Computed values

With a learned potential, on slabs that it relaxed and DFT didn't, we obtain for KLi$_{5}$Nb$_{6}$O$_{12}$ [P$\bar{3}$m1] an area fraction of the dominant facet family in the Wulff shape (MLIP-relaxed slabs, no DFT relaxation) of 62 %, an elongation of the equilibrium crystal shape from slabs relaxed with a machine-learned potential rather than DFT of 1 and a sphericity of the equilibrium crystal shape from slabs relaxed with a machine-learning potential rather than DFT of 0.72.
With a learned potential, on slabs that it relaxed and DFT didn't, we obtain for NaSc4N3 [R-3m] an area fraction of the dominant facet family in the Wulff shape (MLIP-relaxed slabs, no DFT relaxation) of 45 %, an elongation of the equilibrium crystal shape from slabs relaxed with a machine-learned potential rather than DFT of 1 and a sphericity of the equilibrium crystal shape from slabs relaxed with a machine-learning potential rather than DFT of 0.80.